{"compound": "TiSeCl", "space_group": "P21/m", "method": "HSE06+D3", "theoretical minimum vertical gap between the valence and conduction bands [eV]": 1.29, "crystal density [g/cm^3]": 4.15, "decomposition energy ΔEd (compound minus competing phases) [meV/atom]": 52}
{"compound": "AsSe2", "space_group": "C2", "method": "vdW-DF3-opt2", "crystal density [g/cm^3]": 5.19, "decomposition energy ΔEd (compound minus competing phases) [meV/atom]": 26}
{"compound": "Zr2ON2", "space_group": "C2/m", "method": "HSE06 hybrid DFT", "theoretical minimum vertical gap between the valence and conduction bands [eV]": 3.16, "theoretical electronic band gap Eg with SOC included [eV]": 2.89}
{"compound": "V2Mn3Ga", "space_group": "Cmmm", "method": "r2SCAN meta-GGA", "shear modulus [GPa]": 77, "tensile modulus [GPa]": 181}
{"compound": "BaCu2S2", "space_group": "I4/mmm", "experimental value": "BaCu2S2 (α, Pnma): band gap = 2.3 eV", "method": "HSE06 hybrid DFT", "theoretical minimum vertical gap between the valence and conduction bands [eV]": 1.42}
{"compound": "Zr24Al6C18F", "space_group": "P-62m", "system": "ISPIN = 1", "method": "r2SCAN meta-GGA", "crystal density [g/cm^3]": 5.84, "cohesive energy (E_coh) [eV/atom]": 7.00, "total DOS at the Fermi energy [per eV per atom]": 0.202}
{"compound": "Si2Se", "space_group": "P2/c", "method": "r2SCAN+rVV10", "formation energy from the elements [eV/atom]": -0.14}
{"compound": "Sr2Pb", "space_group": "Pnma", "method": "r2SCAN meta-GGA", "shear modulus [GPa]": 15, "tensile modulus [GPa]": 38}
{"compound": "Ba2Ca3Mg2", "space_group": "Cmmm", "method": "r2SCAN+rVV10", "elongation of the equilibrium crystal shape": 1, "equilibrium crystal shape (ECS) flatness": 1.536, "relative area of the most exposed facet family in the Wulff construction [%]": 36, "Wulff-averaged surface energy [J m-2]": 0.46, "formation energy at a particle size of 5 nm [eV/atom]": 0.146, "degree of sphericity of the equilibrium crystal habit": 0.89}
{"compound": "Ga4TiO8 (010)", "space_group": "C2/m", "system": "against: SiC", "method": "r2SCAN meta-GGA", "IE (semilocal DFT) [eV]": 7.22, "semilocal electron affinity χ = E_vac − EC [eV]": 4.22}
{"compound": "mullite-type PrMn2O5", "method": "r2SCAN+U", "compression modulus [GPa]": 167}
{"compound": "La2Pt3CuSi4", "space_group": "P-4m2", "method": "r2SCAN meta-GGA", "elongation of the equilibrium crystal shape": 1, "equilibrium crystal shape (ECS) flatness": 1.013, "relative area of the most exposed facet family in the Wulff construction [%]": 39, "Wulff-averaged surface energy [J m-2]": 1.35, "formation energy at a particle size of 5 nm [eV/atom]": -0.869, "degree of sphericity of the equilibrium crystal habit": 0.95}